C2H6/ScSi(010) (Sc/Si-terminated, axis convention c < a < b)
functional: rev-vdW-DF2
zero-point energy change on adsorption: 0.02 eV
net Bader charge on the adsorbate: -0.10 e
work function change on adsorption (one adsorbate per 1.16 nm²): -0.24 eV
highest harmonic wavenumber of the adsorbate: 3016 cm-1

CH3I adsorbed on Si-terminated ZrSi2(021) (c < a < b)
functional: rev-vdW-DF2
zero-point energy change on adsorption: 0.01 eV
net Bader charge on the adsorbate: -0.07 e
work function change on adsorption (one adsorbate per 0.92 nm²): -0.64 eV
highest harmonic wavenumber of the adsorbate: 3100 cm-1

HMe-amd adsorbed on Co/Si-terminated CoSi2(110), HMe-amd: N,N'-dimethylacetamidine
functional: rev-vdW-DF2
zero-point energy change on adsorption: 0.07 eV
net Bader charge on the adsorbate: -1.22 e
work function change on adsorption (one adsorbate per 1.21 nm²): -0.96 eV
highest harmonic wavenumber of the adsorbate: 3242 cm-1

RuAl(110) slab with Al/Ru termination carrying adsorbed Al(CH3CH(CH2)CH3)3
functional: rev-vdW-DF2
zero-point energy change on adsorption: -0.11 eV
net Bader charge on the adsorbate: 0.16 e
work function change on adsorption (one adsorbate per 1.77 nm²): -0.62 eV
highest harmonic wavenumber of the adsorbate: 3004 cm-1

Ir(acac)(CO)2 adsorbed on Ir(100), acac: acetylacetonate
functional: rev-vdW-DF2
zero-point energy change on adsorption: -0.08 eV
net Bader charge on the adsorbate: -0.33 e
work function change on adsorption (one adsorbate per 1.86 nm²): -0.45 eV
highest harmonic wavenumber of the adsorbate: 3046 cm-1

Al(N(CH3)2)2(acac) adsorbed on Al-terminated Ni2Al3(10-11), acac: acetylacetonate
functional: rev-vdW-DF2
zero-point energy change on adsorption: 0.02 eV
net Bader charge on the adsorbate: -1.84 e
work function change on adsorption (one adsorbate per 1.93 nm²): -0.56 eV
highest harmonic wavenumber of the adsorbate: 3060 cm-1

SiCl3I on the Mo/Si-terminated (110) surface of tetragonal MoSi2
functional: rev-vdW-DF2
zero-point energy change on adsorption: -0.02 eV
net Bader charge on the adsorbate: -0.83 e
work function change on adsorption (one adsorbate per 1.25 nm²): 0.59 eV
highest harmonic wavenumber of the adsorbate: 489 cm-1

CH3I/Mo5Si3(110) (Si-terminated)
functional: rev-vdW-DF2
zero-point energy change on adsorption: 0.01 eV
net Bader charge on the adsorbate: 0.08 e
work function change on adsorption (one adsorbate per 1.01 nm²): -0.92 eV
highest harmonic wavenumber of the adsorbate: 3100 cm-1

Si/Ti-terminated Ti5Si3(0001) with adsorbed SiH3N(CH3)2
functional: rev-vdW-DF2
remark: the program warned about an electronic state
zero-point energy change on adsorption: 0.03 eV
net Bader charge on the adsorbate: -0.87 e
work function change on adsorption (one adsorbate per 1.44 nm²): -0.26 eV
highest harmonic wavenumber of the adsorbate: 3023 cm-1

CH3CCH adsorbed on η2-CuAl(001) terminated by Al and Cu (axes b < c < a)
functional: rev-vdW-DF2
zero-point energy change on adsorption: 0.05 eV
net Bader charge on the adsorbate: -1.38 e
work function change on adsorption (one adsorbate per 1.23 nm²): 0.16 eV
highest harmonic wavenumber of the adsorbate: 2971 cm-1